Simulation summary

compound & symmetry & case & theory & result \\
\hline
Mo$_{3}$S$_{4}$Se$_{4}$W & P3m1 & - & optB88-vdW & computed smallest direct gap 0.869 eV \\
rock-salt BaTe & - & - & GW (G0W0 from PBE) & computed E$_{gap}$ 2.71 eV \\
WMoS3Se & - & sheet, +0.8% uniaxial strain in its plane, at right angles to a shortest lattice vector & GFN1-xTB (tight binding) & CBM effective mass 0.52 m₀ \\
Ba$_{2}$H$_{3}$NO$_{6}$ & P$\bar{6}$2m & +1.2% equibiaxial strain in (0001) & HSE06@PBE & computed E$_{gap}$ 4.59 eV \\